Simulation summary

DFT-PBEsol run on Ir2MgRhY3Zn2 (010) (space group Amm2), 12.3-Å-thick slab finished: density of states within about 0.2 eV of the Fermi level = 0.371 states/eV per atom
DFT-HSE06 run on ordered Mg0.2Cd0.8O (001) (space group I4/m), 9.2-Å-thick slab finished: mean distance to the nearest neighbour = 2.210 Å, distance between the film's outermost nuclei = 6.943 Å, shortest distance between two atoms = 2.100 Å
DFT-HSE06 run on CrMnRuSb (space group F-43m) finished: density of states within about 0.4 eV of the Fermi level = 0.242 states/eV per atom, spin polarisation near the Fermi level = 85.03 %, largest spin moment on one atom = 4.295 μB
r²SCAN+D3(BJ) run on Y6ScInN8 (space group P2/m), P substituting for N (site 3 of 4), 1 in 16 finished: substitution energy = 2.05 eV